Simulation summary

crystal & case & method & remark & result \\
\hline
Al(N(CH3)2)(Me-amd) adsorbed on Al-terminated θ-CuAl2(001) & Me-amd: N,N'-dimethylacetamidinate & RPBE//rev-vdW-DF2 & the same calculation in rev-vdW-DF2 missed its lab check & formation energy referenced to solid Al and gas-phase CH₄, NH₃ and H₂ 6.71 eV \\
CHOH adsorbed on Ru(0001) & - & RPBE//rev-vdW-DF2 & the same calculation in rev-vdW-DF2 missed its lab check; some starts fell apart, so it may be short-lived & ΔE_form with CH₄, H₂O and H₂ gases as the energy reference 1.98 eV \\
Me-amd adsorbed on Al/Ni-terminated NiAl(110) & Me-amd: N,N'-dimethylacetamidinate & r2SCAN+rVV10//rev-vdW-DF2 & the same calculation in rev-vdW-DF2 missed its lab check & ΔE_form with CH₄, NH₃ and H₂ gases as the energy reference 3.71 eV \\
Mo(C6H6) adsorbed on Mo(110) precovered with 10.7 O per nm² & 1.12 nm² cell & rev-vdW-DF2 & this method missed its lab check on clean surfaces; the layer has a lower arrangement that the search missed & E_f [reference phases: Mo(s), CH₄(g), H₂(g)] 5.61 eV \\
interstitial O in amorphous In-Ga-Zn oxide (In:Ga:Zn = 3:1:2) & at a site where it rests at charge 0 as a peroxide ion, with O bonded to In at 2.12 Å, In at 2.20 Å, and O bonded to Zn at 2.03 Å, In at 2.19 Å, In at 2.27 Å, Fermi level at the conduction band minimum, against ½O2 & HISS & a learned potential made the glass; not checked against measurements, and a related check on crystals missed; a single hole may be bound too weakly; one site in one model & E^f (q = -1) -0.03 eV \\
B2* on the Ni-terminated δ-Ni₂Si(100) surface (axes b < a < c) & - & r2SCAN+rVV10//rev-vdW-DF2 & the same calculation in rev-vdW-DF2 missed its lab check & formation energy (reference species: BH₃(g), H₂(g)) -1.16 eV \\
CH₂NC adsorbed on the N termination of epsilon-TaN(101̄1) & - & RPBE//rev-vdW-DF2 & the same calculation in rev-vdW-DF2 missed its lab check & ΔE_form with CH₄, NH₃ and H₂ gases as the energy reference 2.78 eV \\
CHCHCC adsorbate on the Al/Rh-terminated RhAl(110) facet & - & RPBE//rev-vdW-DF2 & the same calculation in rev-vdW-DF2 missed its lab check & formation energy (reference species: CH₄(g), H₂(g)) 7.12 eV \\
interstitial H near the interface of pseudomorphic Ge on Si(001) & 2.7 Å into the Si from interface 1, bonded to 1 Ge + 1 Si at charge +1, bonded to 1 Si at charge -1, Fermi level at the VBM of Ge, against H2 molecules & r2SCAN & one site in one model; its depth differs with its charge; not checked against measurements & defect formation energy E_f for q = +1 1.93 eV \\
atomic Co adsorbed on Co/Si-terminated CoSi(100) precovered with 13.7 Si per nm² & 1.17 nm² cell & RPBE//rev-vdW-DF2 & the same calculation in rev-vdW-DF2 missed its lab check on clean surfaces & formation energy relative to the Co bulk phase -0.27 eV; ΔΔE_ads vs. clean surface (positive = weaker binding) -1.23 eV \\
Si-terminated C49-TiSi₂(021) slab (cell edges a < c < b) with adsorbed SiHI₂ & - & optB88-vdW//rev-vdW-DF2 & the same calculation in rev-vdW-DF2 missed its lab check; the surface itself rearranges; some starts fell apart, so it may be short-lived & ΔE_form with HI, SiH₄ and H₂ gases as the energy reference -2.65 eV \\
O_i near the a-HfO₂/a-In₃GaZn₂O₈ interface & 0.9 Å into the amorphous HfO2 from interface 1, bonded to 2 Hf + 1 O at charge +1, bonded to 1 Hf + 1 In + 1 Zn at charge -2, Fermi level at the VBM of amorphous In3GaZn2O8, against O2 molecules & HISS & one site in one model; not checked against measurements & defect formation energy E_f for q = +1 -0.92 eV; defect formation energy E_f for q = 0 0.65 eV; defect formation energy E_f for q = -1 3.22 eV; defect formation energy E_f for q = -2 4.87 eV \\